DFT results

Q: What does RPBE//rev-vdW-DF2 give for SiH3Cl on the (111) surface of molybdenum (remark: the same calculation in rev-vdW-DF2 missed its lab check on binding energies; some starts fell apart, so it may be short-lived)?
A: The ΔG of adsorption at 200 °C and a pressure of 10 Pa, harmonic adsorbate model is -0.02 eV, the ΔG of adsorption at 300 °C and a pressure of 10 Pa, harmonic adsorbate model is 0.22 eV and the ΔG of adsorption at 400 °C and a pressure of 10 Pa, harmonic adsorbate model is 0.46 eV.